DFT results

1. NOF (P212121): r²SCAN+D4 net magnetic moment 0.00 μB/atom
2. Na2BeI4 (P21): r²SCAN net magnetic moment 0.00 μB/atom